Calculated properties

At the HISS level, the (11-20) face of PbMn2Cl6 in P-31m, no. 162 (slab thickness = 6.4 Å) shows a net spin moment of 1.11 μ_B/atom.